PbMnF6 (R-3), on the lattice of PbReF6 by BEEF-vdW → largest local magnetic moment (spin contribution) 2.737 Bohr magnetons
Nb3AlC2 (P63/mmc) by DFT-PBEsol → average volume per atom 13 Å3/atom
LiGaSbH (P3m1) by hybrid DFT (HSE06) → calculated energy band gap 1.3 eV
Li2Ga2SeTe3 (#5) by SevenNet-l3i5 (machine-learned potential) → ΔE_f -0.7 eV/atom
In4PBi2Sb (#115) by DFT (r2SCAN) → lowest zone-center optical phonon frequency (negative if imaginary) 27.80 cm⁻¹
Ag2Cu3Al2 (#12) by hybrid DFT (HSE06) → lowest zone-center optical phonon frequency (negative if imaginary) 71.07 cm⁻¹
Ag2CdSnS2Se2 (#5) by DFT-PBEsol → ΔE_f -0.3 eV/atom
MgZn5O6 (#164), P = 12 GPa by vdW-DF-cx → average volume per atom 9 Å3/atom
Cs2Y2S3Te (P3m1) by DFT-PBEsol → lowest zone-center optical phonon frequency (negative if imaginary) 39.53 cm⁻¹, relative permittivity ε_r (electronic contribution, averaged over directions) 5.970, n_∞ (orientational average) 2.443, signed birefringence (n_ε − n_ω) -0.260
Zr2ZnIn (#139) by DFT-PBEsol → average volume per atom 20 Å3/atom
Sc4AsSb2Bi (P2/m) by DFT (LDA) → mean density of states in a window of roughly ±0.4 eV centred on E_F 0.229 states/eV per atom
Y2S3 (#164) by HSE06+D3(BJ) → Γ-point frequency of the computational cell's topmost phonon branch 322.4 cm⁻¹
K2N3I (#127) by hybrid DFT (HSE06) → density 2.797 g cm⁻³, mean nearest-neighbour distance 2.205 Å, a 6.127 Å, lattice constant c 7.817 Å, K-site bond length averaged over the 4 nearest neighbours 3.004 Å
ordered Ti0.5Hf0.5C (#166) by hybrid DFT (HSE06) → lowest zone-center optical phonon frequency (negative if imaginary) 198.3 cm⁻¹
HfZrPtS6 (P3m1), +0.75% biaxial strain in the (0001) plane by HSE06+D3(BJ) → calculated direct band gap 1.789 eV, total energy per atom referenced to zero strain 1.434 meV atom⁻¹, mean in-plane stress (negative in compression) 1.518 GPa
Cu5Ag (P-6m2) by hybrid DFT (HSE06) → average volume per atom 13 Å3/atom